tetragonal F6LiNiV [P4_2nm], element: Li | r2SCAN+U | mean binding energy of lithium in the compound: 4.49 eV atom⁻¹ | average voltage for complete lithium deintercalation: 4.49 V | volume expansion on Li insertion, relative to the empty host: 0.6 % | energy above competing phases after complete Li removal: 31 meV per atom | average deinsertion voltage Vav (100% of Li removed): 4.49 V
LiFeO(SO4) [Pnma], element: Li | r2SCAN+U | mean binding energy of lithium in the compound: 5.00 eV atom⁻¹ | average voltage for complete lithium deintercalation: 5.00 V | volume expansion on Li insertion, relative to the empty host: 6.8 % | energy above competing phases after complete Li removal: 173 meV per atom | average deinsertion voltage Vav (100% of Li removed): 5.00 V
monoclinic Co2Li3O11P3 [C2], element: Li | r2SCAN+U | mean binding energy of lithium in the compound: 4.44 eV atom⁻¹ | average voltage for complete lithium deintercalation: 4.44 V | volume expansion on Li insertion, relative to the empty host: 4.1 % | energy above competing phases after complete Li removal: 89 meV per atom | cathode specific energy vs. Li metal: 876 Wh/kg
orthorhombic LiMnO4Rh [Imma], element: Li | r2SCAN | mean binding energy of lithium in the compound: 4.49 eV atom⁻¹ | average voltage for complete lithium deintercalation: 4.49 V | volume expansion on Li insertion, relative to the empty host: 0.3 % | energy above competing phases after complete Li removal: 179 meV per atom | average deinsertion voltage Vav (100% of Li removed): 4.49 V
rhombohedral F6GeLiNa [R3], element: Li | r2SCANh | mean binding energy of lithium in the compound: 8.10 eV atom⁻¹ | average voltage for complete lithium deintercalation: 8.10 V | volume expansion on Li insertion, relative to the empty host: 2.4 % | calculated Eg (Li fully extracted): 0.00 eV
orthorhombic LiNiO4V [Cmcm], element: Li | r2SCAN+U | mean binding energy of lithium in the compound: 4.69 eV atom⁻¹ | average voltage for complete lithium deintercalation: 4.69 V | volume expansion on Li insertion, relative to the empty host: 9.5 % | average deinsertion voltage Vav (100% of Li removed): 4.69 V
rhombohedral F12Li2Ni3 [R-3], element: Li | r2SCAN | mean binding energy of lithium in the compound: 6.98 eV atom⁻¹ | average voltage for complete lithium deintercalation: 6.98 V | volume expansion on Li insertion, relative to the empty host: -3.0 % | energy above competing phases after complete Li removal: 30 meV per atom | average deinsertion voltage Vav (100% of Li removed): 6.98 V
triclinic F2FeLiO4S [P-1], element: Li | r2SCAN+U | mean binding energy of lithium in the compound: 5.99 eV atom⁻¹ | average voltage for complete lithium deintercalation: 5.99 V | volume expansion on Li insertion, relative to the empty host: 2.2 % | energy above competing phases after complete Li removal: 167 meV per atom | average deinsertion voltage Vav (100% of Li removed): 5.99 V
orthorhombic F6Fe2Li [Cmmm], element: Li | r2SCAN+U | mean binding energy of lithium in the compound: 4.87 eV atom⁻¹ | average voltage for complete lithium deintercalation: 4.87 V | volume expansion on Li insertion, relative to the empty host: -0.8 % | energy above competing phases after complete Li removal: 181 meV per atom | average deinsertion voltage Vav (100% of Li removed): 4.87 V
layered LiFeO2 [R-3m], element: Li | r2SCAN+U | mean binding energy of lithium in the compound: 4.25 eV atom⁻¹ | average voltage for complete lithium deintercalation: 4.25 V | volume expansion on Li insertion, relative to the empty host: 6.9 % | energy above competing phases after complete Li removal: 272 meV per atom | average deinsertion voltage Vav (100% of Li removed): 4.25 V
LiZnFeF6 [P-421m], element: Li | r2SCAN+U | mean binding energy of lithium in the compound: 6.82 eV atom⁻¹ | average voltage for complete lithium deintercalation: 6.82 V | volume expansion on Li insertion, relative to the empty host: -0.4 % | energy above competing phases after complete Li removal: 71 meV per atom | average deinsertion voltage Vav (100% of Li removed): 6.82 V
LiAl3Cr2O8 [Imm2], element: Li | r2SCAN+U | mean binding energy of lithium in the compound: 5.07 eV atom⁻¹ | average voltage for complete lithium deintercalation: 5.07 V | volume expansion on Li insertion, relative to the empty host: 0.8 % | energy above competing phases after complete Li removal: 142 meV per atom | average deinsertion voltage Vav (100% of Li removed): 5.07 V